{"compound": "stibnite Sb2S3", "space_group": "Pnma, no. 62", "system": "W_Sb center, Wyckoff 4c, CN = 5 (S), d_avg = 2.70 Å", "method": "hybrid DFT (HSE06)", "W–S nearest-neighbour bond length for charge +3 [Å]": 2.24, "off-centre displacement of the W atom at charge +3 [Å]": 0.31, "W–S nearest-neighbour bond length for charge +2 [Å]": 2.34, "off-centre displacement of the W atom at charge +2 [Å]": 0.31, "W–S nearest-neighbour bond length for charge +1 [Å]": 2.38, "off-centre displacement of the W atom at charge +1 [Å]": 0.25}